r2SCAN shifted to the HSE06 gap + spin-orbit coupling gives Pb4MgSe5 (No. 166) a no(589 nm) of 4.82 and a refractive index nc at 589 nm of 5.31.

r2SCAN gives K2PbIn2O6 (No. 12) an average volume per atom of 16.1 Å^3/atom.

r2SCAN predicts that Y3Cu2Ag4 (No. 12) has an interband imaginary permittivity ε″ at 3 eV of 7.2 and an interband imaginary permittivity ε″ at 5 eV of 4.3.

r2SCAN shifted to the HSE06 gap predicts that RbScS2 (No. 166) has a direct optical absorption onset E_onset at 1 μm⁻¹ of 3.68 eV, a calculated blueshift of the absorption onset from the bandgap of 0.88 eV, a direct optical absorption onset E_onset at 10 μm⁻¹ of 3.75 eV, a linear absorption coefficient (direct transitions, 589 nm) of 0.00 per μm and an ideal solar cell efficiency η (thickness L = 0.5 μm, direct absorption) of 0.4 %.

r2SCAN+rVV10 predicts that PdB2S4O16 (No. 2) has a Pd 4d orbital occupancy per atom of 8.5, an occupied Pd 4d band centre relative to the VBM of -1.38 eV, a B 2p orbital occupancy per atom of 1.0, an occupied B 2p band centre relative to the VBM of -8.78 eV, a S 3p orbital occupancy per atom of 1.2 and an occupied S 3p band centre relative to the VBM of -7.79 eV.

r2SCAN gives Rh2PdInB (No. 123) an average QTAIM atomic volume of Rh of 16.4 Å^3, an average QTAIM atomic volume of Pd of 15.9 Å^3, an average QTAIM atomic volume of In of 15.7 Å^3 and an average QTAIM atomic volume of B of 6.1 Å^3.

r2SCAN+rVV10 shifted to the HSE06 gap gives C12H11CdCl2N5O3 (No. 2) a static refractive index n(0) of 1.87, a high-frequency dielectric constant ε∞ of 3.51, a refractive index at 589 nm of 1.97, a long-wavelength birefringence of 0.549, a birefringence at 589 nm of 0.703 and an Abbe value of 10.

r2SCAN gives ScNiZn2 (No. 63) an average QTAIM atomic volume of Sc of 11.4 Å^3, an average QTAIM atomic volume of Ni of 16.0 Å^3 and an average QTAIM atomic volume of Zn of 16.4 Å^3.

r2SCAN predicts that LaMgCdGe2 (No. 119) has a resistivity × MFP, worst axis of 24.2 ×10⁻¹⁶ Ω m².

r2SCAN predicts that La4YPd15 (P4/mmm) has a La 5d orbital occupancy per atom of 2.2, a DOS-weighted average of E − EF over occupied La 5d states of -2.97 eV, a La 4f orbital occupancy per atom of 0.3, a DOS-weighted average of E − EF over occupied La 4f states of -2.45 eV, an Y 4d orbital occupancy per atom of 1.9 and a DOS-weighted average of E − EF over occupied Y 4d states of -2.80 eV.

r2SCAN predicts that Ti4GaC2 (Cmcm) has a mean imaginary dielectric constant ε₂ due to interband transitions at wavelengths of 800 to 2500 nm of 25.

r2SCAN gives ReOs3 (P63/mmc) a reflectance at 450 nm of 58 %, a reflectance at 550 nm of 51 %, a reflectance at 633 nm of 50 % and a reflectance at 650 nm of 49 %.

HSE06 gives CmSb3O9 (No. 63) a calculated smallest valence-to-conduction band separation at the same k-point of 3.34 eV and a calculated E_gap with SO coupling of 3.26 eV.

r2SCAN predicts that TbB3O6 (No. 60) has an E_form of -2.98 eV per atom.

r2SCAN gives Er2MoO6 (No. 15) an average electron effective mass of 10.00 m₀.

r2SCAN predicts that SrZn2Sn2 (No. 129) has a calculated E_gap with SO coupling of 0.00 eV.